Computed values

- WMn2B4 (Immm): PBEsol shear modulus 216 GPa, Young's modulus 529 GPa
- Nb3Ni2Si (Fd-3m): r2SCAN shear modulus 64.7 GPa, Young's modulus 175 GPa